DFT results

formula  case  functional  remark  result
amorphous InGaZnO4 of low density (4.75 g/cm³)  mean spectrum of 8 random O atoms, defect-free, quenched sample 5, 1 eV broadening, energy scale calibrated to ZnO's measured peak  r2SCAN with a full core hole  such values missed their lab check; a learned potential made the glass  onset of the O K-edge absorption (where the cross-section reaches 0.25 Mb) 532.18 eV; centroid of the O K-edge absorption (over 528 to 548 eV) 538.61 eV; peak energy of the O K-edge absorption (the only peak) 535.5 eV
amorphous In-Ga-O with In:Ga = 1:5  O atom (neighbours Ga at 1.86 Å (which has 5 O), Ga at 1.87 Å (4 O), In at 2.22 Å (6 O)), pristine structure from quench run 6, 1 eV line broadening, absolute energy scale set by the measured peak of ZnO  LAK with a full core hole on r2SCAN geometries  such values missed their lab check; a learned potential made the glass  onset of the O K-edge absorption (where the cross-section reaches 0.25 Mb) 532.71 eV; centroid of the O K-edge absorption (over 528 to 548 eV) 538.66 eV; peak energy of the O K-edge absorption (1st of 3 peaks) 534.5 eV; peak energy of the O K-edge absorption (2nd of 3 peaks) 537.8 eV; peak energy of the O K-edge absorption (3rd of 3 peaks) 545.3 eV